Task: estimate the r2SCANh result for arsenic selenide (As$_{2}$Se$_{3}$) (C2/m).
Answer: computed largest gap near E$_{F}$ 1.138 eV and computed ε(lowest unoccupied) − ε(highest occupied) 1.138 eV
As measured, As2Se3 (amorphous) has an optical gap of 1.8 eV (300 K, optical absorption).

Q: What does DFT-r2SCAN give for the point defect $\mathrm{P_{Na}}^{0}$ in Na$_{2}$TlPS$_{4}$ (I$\bar{4}$2m) (32 atoms/cell)?
A: The computed largest gap near E$_{F}$ is 1.691 eV and the computed ε(lowest unoccupied) − ε(highest occupied) is 1.691 eV.

Q: What does ωB97X give for Ba substituting for Sr (site 2 of 2) in Sr3Bi2S4Te2 (R-3m) (1 in 9)?
A: The computed largest gap near E$_{F}$ is 5.521 eV and the computed ε(lowest unoccupied) − ε(highest occupied) is 5.521 eV.

Q: What does DFT-r2SCAN give for the point defect $\mathrm{Ge_{In}}$ (site 1 of 3) in ScIn$_{3}$GaN$_{5}$ (Imm2) (substituted fraction x = 1/15)?
A: The computed largest gap near E$_{F}$ is 0.661 eV and the computed ε(lowest unoccupied) − ε(highest occupied) is 0.000 eV.

Task: estimate the DFT-r2SCAN result for V substituting for Mn in Na2MnTeO6 (R3) (1 in 4).
Answer: computed largest gap near E$_{F}$ 1.426 eV and computed ε(lowest unoccupied) − ε(highest occupied) 0.963 eV

Q: What does DFT-HSE06 give for the point defect $\mathrm{O_{F}}$ (5-fold site) in Fr$_{4}$TlF$_{5}$ (I4) (substituted fraction x = 1/15)?
A: The computed largest gap near E$_{F}$ is 2.821 eV, the computed ε(lowest unoccupied) − ε(highest occupied) is 2.531 eV, the total magnetization of the cell is 1 μB and the largest local spin magnetic moment μ$_{spin}$ is 0.606 μB.

Task: estimate the DFT-HSE06 result for the point defect $\mathrm{F_{O}}$ (site 4 of 4) in SrCaSn$_{2}$O$_{6}$ (Pmn2$_{1}$) (substituted fraction x = 1/24).
Answer: computed largest gap near E$_{F}$ 3.357 eV and computed ε(lowest unoccupied) − ε(highest occupied) 0.000 eV

Q: What does DFT-r2SCAN give for a neutral Pd vacancy in Na2PdO3 (C2/m) (36-atom cell)?
A: The computed largest gap near E$_{F}$ is 1.062 eV and the computed ε(lowest unoccupied) − ε(highest occupied) is 0.000 eV.

Q: What does DFT-r2SCAN give for orthorhombic beryllium silicon nitride?
A: The computed largest gap near E$_{F}$ is 5.811 eV and the computed ε(lowest unoccupied) − ε(highest occupied) is 5.811 eV.

Task: estimate the DFT-r2SCAN result for Cr substituting for Ta in M-type GdTaO4 (C2/c) (1 in 4).
Answer: computed largest gap near E$_{F}$ 1.188 eV and computed ε(lowest unoccupied) − ε(highest occupied) 0.614 eV

Q: What does DFT-HSE06 give for the point defect $\mathrm{Bi_{Hg}}$ (site 2 of 2) in MgHgZnS$_{3}$ (P3m1) (substituted fraction x = 1/8) (remark: doubtful: a missing or small moment may come from starting with too little spin, or none)?
A: The computed largest gap near E$_{F}$ is 1.617 eV, the computed ε(lowest unoccupied) − ε(highest occupied) is 0.000 eV, the total magnetization of the cell is 0.000 μB and the largest local spin magnetic moment μ$_{spin}$ is 0.000 μB.

Task: estimate the DD-RSH-CAM result for the point defect $\mathrm{V_{N}}^{0}$ in MnN$_{2}$Cl$_{2}$ (C2/m) (35 atoms/cell) (remark: not the ground state).
Answer: computed largest gap near E$_{F}$ 8.115 eV, computed ε(lowest unoccupied) − ε(highest occupied) 8.115 eV, total magnetization of the cell 38 μB and largest local spin magnetic moment μ$_{spin}$ 4.715 μB